tetragonal thallium tungsten chloride (Tl₂WCl₆) (space group I4/mmm, No. 139) was studied in r²SCAN+U+rVV10, where its Neel temperature equals 21 K, its mean field temperature equals 27 K, its Curie Weiss temperature equals -31 K, its magnon bandwidth equals 7.5 meV, its fastest magnon speed equals 5.8 km/s and its slowest magnon speed equals 3.6 km/s.
rhombohedral Na-Mg-Bi compound NaMg₄Bi₃ (space group R3̄m, No. 166) was studied in r²SCAN+rVV10, where its electron effective mass equals 0.08 electron masses.
monoclinic Pd-Ag compound Pd₃Ag₄ (space group C2/m, No. 12) was studied in r2SCAN, where its reflectance (450 nm) equals 54 %, its reflectance (550 nm) equals 59 %, its reflectance (633 nm) equals 62 % and its reflectance (650 nm) equals 62 %.
rhombohedral nickel manganese telluride (NiMnTe₃) (space group R3̄, No. 148) was studied in r2SCAN, where its states at the Fermi level per eV per atom of its element (Ni 3d) equals 0.72, its states at the Fermi level per eV per atom of its element (Mn 3d) equals 0.44, its states at the Fermi level per eV per atom of its element (Te 5s) equals 0.026 and its states at the Fermi level per eV per atom of its element (Te 5p) equals 0.56.
Within r2SCAN, orthorhombic Sr-Pd-Sn compound Sr₂PdSn (space group Amm2, No. 38) is found to have a wavelength (dip in reflectance) of 500 nm and a reflectance (dip in reflectance) of 45 %.
The 121Sb Mössbauer spectrum of tetragonal ScSr₂SbO₆ (space group I4/m, No. 87) was studied in r2SCAN, where its isomer shift against InSb (Sb) equals 8.68 mm/s, its quadrupole coupling (Sb) equals -0.36 mm/s, its field gradient Vzz (Sb) equals 0.82 ×10²¹ V/m² and its field gradient's asymmetry (Sb) equals 0.00.
Within r²SCAN+rVV10, C14H15ClO2S (space group P-1) is found to have an elastic constant (C45) of -0.3 GPa, an elastic constant (C46) of -1.0 GPa and an elastic constant (C56) of 0.8 GPa.
Within r2SCAN, Ca4RhAg2 (space group R-3m) is found to have an interband ε2 (0.5 eV) of 80, an interband ε2 (0.75 eV) of 75, an interband ε2 (1 eV) of 33, an interband ε2 (1.25 eV) of 17, an interband ε2 (1.5 eV) of 15 and an interband ε2 (2 eV) of 11.
tetragonal rubidium lanthanum copper fluoride (RbLaCu₂F₈) (space group I422, No. 97) was studied in r2SCAN, where its electron density of states mass equals 24 m_e, its effective density of conduction states at 300 K equals 3e+21 per cm³, its distance to the next conduction band of its spin equals 0.00 eV, its hole density of states mass equals 33 m_e, its effective density of valence states at 300 K equals 4.7e+21 per cm³ and its distance to the next valence band of its spin equals 0.00 eV.
monoclinic rubidium lead mercury telluride (Rb₂PbHg₂Te₄) (space group C2/m, No. 12) was studied in r²SCAN+rVV10, where its energy above hull equals 6 meV/atom, its cohesive energy equals 2.46 eV/atom, its density equals 6.58 g/cm³ and its formation energy with spin-orbit coupling equals -0.637 eV/atom.
Within r²SCAN+rVV10, trigonal rubidium strontium iridium chloride (RbSrIrCl₆) (space group P312, No. 149) is found to have a hole mass (in the ab plane) of 12 m_e and a hole mass (along c) of 4.0 m_e.
Within r2SCAN, monoclinic La-Mg-Ag compound La₃Mg₂Ag₄ (space group C2/m, No. 12) is found to have a mean Bader charge (La) of 1.27 e, a mean Bader charge (Mg) of 1.23 e and a mean Bader charge (Ag) of -1.57 e.
Within r²SCAN shifted to the HSE06 gap, monoclinic ZnSn₃P₄O₁₄ (space group P2₁/c, No. 14) is found to have a refractive index at 589 nm (at 6° from c) of 1.89, a refractive index at 589 nm (nearly perpendicular to the bc plane) of 2.10 and a refractive index at 589 nm (along b) of 2.32.
Within r2SCAN, rhombohedral sodium gold thallium arsenide (Na₂Au₃TlAs₂) (space group R3̄m, No. 166) is found to have a permittivity at 633 nm (ε1) of 5.4 and a permittivity at 633 nm (ε2) of 18.
Within r2SCAN, orthorhombic strontium gallium silicide (Sr₂GaSi) (space group Amm2, No. 38) is found to have a volume of 29.4 Å³ per atom.
Cr2AlC (space group R-3m) was studied in r2SCAN, where its largest spin moment within a sphere equals 1.75 μB.